compound, space group, method, result
RuCaNa2Cl8, P2/m, r2SCAN+rVV10, ΔE to next VB (same spin) 0.41 eV
high-pressure cubic PdF2, -, DFT (r2SCAN), ΔE to next VB (same spin) 0.41 eV
PbCoHBP2O9, P-1, r2SCAN+U, ΔE to next VB (same spin) 0.10 eV
CsCr5S8, C2/m, DFT (r2SCAN), ΔE to next VB (same spin) 0.08 eV
AgAlCl5, C2/c, r2SCAN+rVV10, ΔE to next VB (same spin) 0.00 eV
NaPuGe2Br8, P2/m, r2SCAN+rVV10, ΔE to next VB (same spin) 0.03 eV; separation of the valence-band edges of the two spin channels 0.63 eV
Sc2Co2Ca5O12, C2, r2SCAN+U, ΔE to next VB (same spin) 0.00 eV
LiCoBO3, P-1, r2SCAN+U, ΔE to next VB (same spin) 0.00 eV
PaFeSr2O6, Fm-3m, r2SCAN+U, ΔE to next VB (same spin) 0.00 eV
V2O3, Pbca, r2SCAN+U, ΔE to next VB (same spin) 0.00 eV
SrCoWO6, C2, r2SCAN+U, ΔE to next VB (same spin) 0.07 eV
MnKRbF4, I4mm, r2SCAN+U, ΔE to next VB (same spin) 0.20 eV